First-principles data

DFT (r2SCAN) predicts that GdBiTaV5O18 [P1] has an atomic volume of 15.7 Å3/atom.